rev-vdW-DF2//r2SCAN+rVV10 gives HfCl4 adsorbed on a full inhibitor layer of (3-aminopropyl)triethoxysilane (bound by APTES → SiC7H18NO2* + C2H5O*; 1.3 per nm²), less one molecule per cell, on bare W(110) surface (lateral cell area: 1.48 nm²) (remark: not checked against measurements) an energy of molecular adsorption, with negative values meaning bound of -2.94 eV. rev-vdW-DF2//r2SCAN+rVV10 predicts that MoO2Cl2 adsorbed on Co(0001) surface with a full monolayer of hydrogen adsorbed at fcc sites (lateral cell area: 0.84 nm²) (remark: not checked against measurements) has an energy of molecular adsorption, with negative values meaning bound of -0.37 eV. r2SCAN+rVV10 predicts that H2 adsorbed on a full inhibitor layer of 1-octanethiol (bound by OctSH + OH* → C8H17S* + H2O; 4.5 per nm²) on OH-terminated amorphous Al$_2$O$_3$ (7.2 OH nm⁻²) (lateral cell area: 1.11 nm²) (remark: this method missed its lab check on layers' densities and losses; one patch of a glass that a learned potential made; the slab has a lower form) has an energy of molecular adsorption, with negative values meaning bound of -0.05 eV. r2SCAN+rVV10 gives H2O adsorbed on a full inhibitor layer of trimethoxy(propyl)silane (bound by Si(nPr)(OMe)3 → SiC5H13O2* + CH3O*; 1.7 per nm²) on clean TiN(100) (lateral cell area: 1.78 nm²) (remark: this method missed its lab check on layers' densities and losses) an energy of molecular adsorption, with negative values meaning bound of -0.68 eV. r2SCAN+rVV10 predicts that tris(tert-butoxy)(hydroxy)silane adsorbed on a full inhibitor layer of butanethiol (bound by BuSH → C4H9S* + ½ H2; 6.1 per nm²) on bare Cu(111) surface (lateral cell area: 1.48 nm²) (remark: not checked against measurements) has an energy of molecular adsorption, with negative values meaning bound of -0.57 eV. r2SCAN+rVV10 predicts that RuO4 adsorbed on a full inhibitor layer of (dimethylamino)dimethyl(octyl)silane (bound by SiMe2(nOct)(NMe2) + H* → SiC10H23* + C2H7N; 2.8 per nm²) on OH-terminated amorphous SiO$_2$ (4.1 OH nm⁻²) (lateral cell area: 1.45 nm²) (remark: not checked against measurements; one patch of a glass that a learned potential made; the slab has a lower form) has an energy of molecular adsorption, with negative values meaning bound of -0.66 eV. ωB97M-V//r2SCAN+rVV10 gives MoO2Cl2 adsorbed on GaN(0001) surface terminated by OH on three quarters of the top Ga and by H$_2$O on the remaining quarter (lateral cell area: 1.05 nm²) (remark: not checked against measurements; includes a rearrangement of the surface; the polar slab has an unscreened field; the slab has a lower form) an energy of molecular adsorption, with negative values meaning bound of -1.47 eV. rev-vdW-DF2//r2SCAN+rVV10 gives MoCl5 adsorbed on a full inhibitor layer of aniline (bound by aniline → C6H6N* + ½ H2; 3.3 per nm²) on bare Ru(10$\bar{1}$0) surface (lateral cell area: 0.92 nm²) (remark: not checked against measurements; its electronic state is in doubt; r2SCAN+rVV10's magnetism here may be an artefact; the adsorbed precursor is ionized, so this holds only at about one per cell) an energy of molecular adsorption, with negative values meaning bound of -1.67 eV.